Calculated properties

diamond cubic silicon (space group No. 227), Ga–Al complex (Ga_Si–Al_Si), total spin moment of 1 μB in the -1 charge state and 0 μB in the -2 charge state by HSE06 hybrid DFT (remark: the pair isn't bound at some charges) → ΔQ (-1/-2) 1.63 amu^½ Å, peak atomic displacement for the -1/-2 charge-state pair 0.13 Å
low quartz (silica), Sn–P complex (Sn_Si–P_Si), net magnetization 1 μB (q = 0), 0 μB (q = -1), metastable geometry for q = -1 by HISS → ΔQ (0/-1) 4.68 amu^½ Å, peak atomic displacement for the 0/-1 charge-state pair 0.54 Å
interstitial C near the interface of SiO2 on 4H-SiC(11-20), 0.7 Å into the amorphous SiO2 from interface 2, bonded to 1 C + 1 O at charge +2, bonded to 1 C + 1 O + 1 Si at charge -2 by HSE06 hybrid DFT (remark: one site in one model; this method missed its lab check; includes rebonding) → ΔQ (+2/0) 6.7 amu^½ Å
As substituting for Al near the interface of Al2O3 with the cation-terminated In0.5Ga0.5As(001) surface, 5.8 Å into the amorphous Al2O3 from interface 1, the upper cation-terminated (001) face of In0.5Ga0.5As against Al2O3, at a site bonded to 5 O by HSE06 hybrid DFT (remark: one site in one model; one charge is only metastable; includes a wider rearrangement of the stack; not converged with the cell's size; this method missed its lab check; includes rebonding) → ΔQ (+2/0) 20.6 amu^½ Å
wurtzite ZnO (space group P63mc), Ga on Zn's site next to a vacancy of Zn, net spin 2 μB at charge +1 and 1 μB at charge 0 by HSE06 hybrid DFT → ΔQ (+1/0) 2.56 amu^½ Å, peak atomic displacement for the +1/0 charge-state pair 0.17 Å
magnesium oxide (MgO) (space group No. 225), Hf incorporated on the Mg sublattice (Hf_Mg), total spin moment of 1 μB in the +1 charge state and 2 μB in the 0 charge state by HISS → ΔQ (+1/0) 1.12 amu^½ Å, peak atomic displacement for the +1/0 charge-state pair 0.11 Å
wurtzite AlN (space group P63mc), Si on Al's site next to a vacancy of Al, net spin 2 μB at charge 0 and 1 μB at charge -1 by HSE06 hybrid DFT → ΔQ (0/-1) 1.21 amu^½ Å, peak atomic displacement for the 0/-1 charge-state pair 0.12 Å
cubic indium(III) oxide, vacancy–Mg complex (Vac_In–Mg_In), 6-fold O-coordinated In site (mean distance 2.18 Å) and 6-fold O-coordinated In site (mean distance 2.19 Å), total magnetic moment 0 μB for q = -2 and 1 μB for q = -3, metastable configuration for q = -2 by HSE06 hybrid DFT (remark: one charge is never the lowest (negative U); the pair isn't bound at some charges) → ΔQ (-2/-3) 7.37 amu^½ Å, peak atomic displacement for the -2/-3 charge-state pair 1.32 Å
beta-Si3N4 (space group P63/m), Al on Si's site next to C on Si's site, net spin 1 μB at charge 0 and 0 μB at charge -1, in a metastable form at charge -1 by HISS → ΔQ (0/-1) 1.19 amu^½ Å, peak atomic displacement for the 0/-1 charge-state pair 0.14 Å
hexagonal lanthana (space group No. 164), C incorporated on the O sublattice (C_O), net magnetization 0 μB (q = +6), 1 μB (q = +5), metastable geometry for q = +6 by r2SCAN meta-GGA (remark: one charge is never the lowest (negative U); an unsure charge correction) → ΔQ (+6/+5) 3.18 amu^½ Å, peak atomic displacement for the +6/+5 charge-state pair 0.38 Å
anatase titanium dioxide, Fe incorporated on the Ti sublattice (Fe_Ti), total spin moment of 5 μB in the -1 charge state and 4 μB in the -2 charge state by DD-r²SCAN → ΔQ (-1/-2) 0.86 amu^½ Å, peak atomic displacement for the -1/-2 charge-state pair 0.06 Å
4H-silicon carbide, vacancy–Sc complex (Vac_Si–Sc_Si), both on k sites of Si, spin moment 2 μB in charge state -1 and 3 μB in charge state -2, metastable in charge state -2 by HSE06 hybrid DFT (remark: the same atoms are lower as another defect; the spin is unsure; the pair isn't bound at some charges) → ΔQ (-1/-2) 3.91 amu^½ Å, peak atomic displacement for the -1/-2 charge-state pair 0.68 Å
an S vacancy near the interface of amorphous HfO2 on monolayer MoS2, 1.5 Å into the monolayer MoS2 from interface 2, at a site bonded to 3 Mo by HSE06+D3(BJ) (remark: one site in one model; a broken-symmetry spin state; this method missed its lab check) → ΔQ (0/-1) 1.7 amu^½ Å
interstitial O near the interface of SiO2 on Si0.5Ge0.5(001) strained to Si, 0.1 Å from interface 1 inside Si0.5Ge0.5, charge-dependent bonding: 2 Si at 0, 2 Si at -2 by HSE06 hybrid DFT (remark: one site in one model; one charge is only metastable; its rebonding leaves an atom further out short of a bond; this method missed its lab check; includes rebonding) → ΔQ (0/-1) 15.8 amu^½ Å
HfZrO4 (space group Pc), N on O's site, on the O site with 2 Hf + 2 Zr neighbours at a mean 2.19 Å, net spin 1 μB at charge +6 and 0 μB at charge +5 by DD-r²SCAN (remark: it has rearranged away from the named sites; one charge is never the lowest (negative U); an unsure charge correction; a lower structure may be missing) → ΔQ (+6/+5) 3.60 amu^½ Å, peak atomic displacement for the +6/+5 charge-state pair 0.18 Å
wurtzite gallium nitride (space group No. 186), vacancy–Mg complex (Vac_N–Mg_Ga), total spin moment of 1 μB in the +1 charge state and 0 μB in the 0 charge state by HSE06 hybrid DFT (remark: one charge is never the lowest (negative U)) → ΔQ (+1/0) 3.58 amu^½ Å, peak atomic displacement for the +1/0 charge-state pair 0.26 Å
a Si vacancy near the interface of Si3N4 on Si(111), 1.7 Å into the Si from interface 1, at a site bonded to 4 Si by HSE06 hybrid DFT (remark: one site in one model; one charge is only metastable; the defect moves or rebonds away from this site; this method missed its lab check; includes rebonding) → ΔQ (0/-2) 14.0 amu^½ Å
alpha-aluminum oxide (space group No. 167), Ag incorporated on the Al sublattice (Ag_Al), total spin moment of 0 μB in the +2 charge state and 1 μB in the +1 charge state by HISS → ΔQ (+2/+1) 1.29 amu^½ Å, peak atomic displacement for the +2/+1 charge-state pair 0.14 Å
polar orthorhombic hafnia (space group No. 29), C incorporated on the O sublattice (C_O), oxygen site having 4 hafnium neighbours, mean distance 2.18 Å, excess of spin-up over spin-down worth 0 μB at charge +4 and 1 μB at charge +3, charge +4 relaxed to a metastable form by DD-r²SCAN (remark: it has rearranged away from the named sites) → ΔQ (+4/+3) 3.54 amu^½ Å, peak atomic displacement for the +4/+3 charge-state pair 0.21 Å
hexagonal boron nitride, N vacancy defect (Vac_N), total spin moment of 1 μB in the 0 charge state and 0 μB in the -1 charge state by DD-r²SCAN → ΔQ (0/-1) 2.01 amu^½ Å, peak atomic displacement for the 0/-1 charge-state pair 0.26 Å
O vacancy near the interface of HfO2/SiO2 on the Si(110) substrate, Si(110)/a-SiO2 interface 1, upper Si face, 0.8 Å inside the SiO2, site with 2 nearest-neighbor Si by HSE06 hybrid DFT (remark: one site in one model; this method missed its lab check; includes rebonding) → ΔQ (+1/0) 13.3 amu^½ Å
O-vacancy defect close to the Al2O3 (amorphous)/ZnO(11-20) heterointerface, 5.6 Å inside the ZnO layer from interface no. 2, 4-fold Zn coordination by HSE06 hybrid DFT (remark: one site in one model; this method missed its lab check; includes rebonding) → ΔQ (+2/0) 12.3 amu^½ Å
H interstitial near the amorphous Y2O3/amorphous SiO2 interface, site in a-SiO2 at 3.9 Å from interface no. 1, bound to 1 O in the +1 state and to 1 Si in the -1 state by HSE06 hybrid DFT (remark: one site in one model; its depth differs with its charge; this method missed its lab check; includes rebonding) → ΔQ (+1/-1) 11.3 amu^½ Å
near-interface V_Si in the Si(001)/SiO2 system, interface model 3, Si side of interface 1, 0.5 Å in, site bound to 4 Si by HSE06 hybrid DFT (remark: one site in one model; one charge is only metastable; includes a wider rearrangement of the stack; its rebonding leaves an atom further out short of a bond; this method missed its lab check; includes rebonding) → ΔQ (0/-2) 17.6 amu^½ Å